potassium aurate (C2/m) by HSE06 => calculated E_g^dir 3.594 eV, optical transition energy (median) 8.047 eV
CdI6Sn2 (C2/m) by r2SCAN+rVV10 => calculated E_g^dir 2.173 eV
Ba3SrNb2O9 (P-3m1), +1.2% biaxial strain in the (0001) plane by GLLB-SC => calculated E_g^dir 5.487 eV
boron monosulfide (P-3m1), using the BSe cell parameters by SG4 => calculated E_g^dir 2.487 eV
Mg2Cd2STe3 (Cm), -1.2% biaxial strain in the (001) plane by HSE06 => calculated E_g^dir 2.038 eV
BaFMgP (P4/nmm) by TASK => calculated E_g^dir 2.874 eV
Cd7S4Te3 (R3m) by HSE06 => calculated E_g^dir 0.636 eV, hole effective mass (harmonic mean over directions) 0.303 m_e
K3RbS2 (P-4m2) by HSE06 => calculated E_g^dir 3.200 eV
PN2Cl5 (P1) by HSE06+D3(BJ) => calculated E_g^dir 4.387 eV
zirconium germanate (I41/amd), -1% (001) biaxial strain by r2SCAN => calculated E_g^dir 5.141 eV
As4CaK2Rb2Sr3 (Fmm2) by DD-r2SCANH => calculated E_g^dir 2.288 eV
magnesium boron nitride (P63/mmc) by TASK => calculated E_g^dir 2.991 eV